DFT results

4H-gold (P6₃/mmc) was studied in TPSS (remark: doubtful: the k-mesh, or the interpolation on it, may be too coarse), where its electronic density of states near the Fermi level (within about 0.2 eV) equals 0.291 states/eV per atom. NbW (P4/mmm) was studied in DFT (PBEsol), where its electronic density of states near the Fermi level (within about 0.2 eV) equals 0.637 states/eV per atom and its average Fermi velocity equals 7.424 10⁵ m/s. RuNiGe₂ (Pmc2₁) (biaxially strained by -1.2% in the (001) plane) was studied in vdW-DF-cx, where its electronic density of states near the Fermi level (within about 0.2 eV) equals 0.294 states/eV per atom. LaTaCoAu (Amm2) (same cell size and shape as LaHfCoAu) was studied in LAK, where its electronic density of states near the Fermi level (within about 0.2 eV) equals 0.843 states/eV per atom and its average Fermi velocity equals 3.154 10⁵ m/s.